crystal & symmetry & system & functional & remark & result \\
\hline
MgO (magnesium oxide) & Fm$\bar{3}$m & Cu$_{i}$ & hybrid DFT (HSE06) & - & closest copper–oxygen distance, charge state +2 1.79 Å; closest copper–oxygen distance, charge state +1 1.94 Å; closest copper–oxygen distance, charge state 0 2.00 Å \\
tetragonal PbTiO$_3$ & - & Cu$_{Ti}$ & DD-RSH-CAM & this charge state isn't settled & closest copper–oxygen distance, charge state +1 2.01 Å; off-center displacement of Cu (charge state +1) 0.22 Å; closest copper–oxygen distance, charge state -1 2.03 Å; off-center displacement of Cu (charge state -1) 0.11 Å; closest copper–oxygen distance, charge state -2 2.04 Å; off-center displacement of Cu (charge state -2) 0.01 Å \\
HfO$_2$ (hafnium oxide) & P4$_2$/nmc & Cu$_{i}$ & hybrid DFT (HSE06) & this charge state isn't settled & closest copper–oxygen distance, charge state +3 1.92 Å; closest copper–oxygen distance, charge state +2 1.94 Å; closest copper–oxygen distance, charge state +1 2.09 Å; closest copper–oxygen distance, charge state -1 2.02 Å; closest copper–oxygen distance, charge state -2 2.02 Å \\
HfZrO$_4$ (hafnium zirconium oxide) & P$\bar{1}$ & Cu$_{Hf}$, an ordered alloy & DFT (r2SCAN) & - & closest copper–oxygen distance, charge state +3 1.82 Å; off-center displacement of Cu (charge state +3) 0.64 Å; closest copper–oxygen distance, charge state +1 1.82 Å; off-center displacement of Cu (charge state +1) 0.76 Å; closest copper–oxygen distance, charge state -3 1.92 Å; off-center displacement of Cu (charge state -3) 0.91 Å \\
ferroelectric LiNbO$_3$ & - & Cu$_{Li}$ & DFT (r2SCAN) & - & closest copper–oxygen distance, charge state +1 1.98 Å; off-center displacement of Cu (charge state +1) 0.09 Å; closest copper–oxygen distance, charge state 0 1.94 Å; off-center displacement of Cu (charge state 0) 0.63 Å \\
alpha-Al2O3 & R-3c & Cu on Al's site & hybrid DFT (HSE06) & - & closest copper–oxygen distance, charge state +1 1.85 Å; off-center displacement of Cu (charge state +1) 0.07 Å; closest copper–oxygen distance, charge state 0 1.92 Å; off-center displacement of Cu (charge state 0) 0.02 Å; closest copper–oxygen distance, charge state -1 1.90 Å; off-center displacement of Cu (charge state -1) 0.09 Å \\
alpha-BeO & - & Cu$_{Be}$ & hybrid DFT (HSE06) & - & closest copper–oxygen distance, charge state -3 1.95 Å; off-center displacement of Cu (charge state -3) 0.14 Å \\
tetragonal rutile SnO$_2$ & - & Cu$_{i}$ & DD-RSH-CAM & this charge state isn't settled & closest copper–oxygen distance, charge state +3 1.84 Å; closest copper–oxygen distance, charge state +2 1.84 Å \\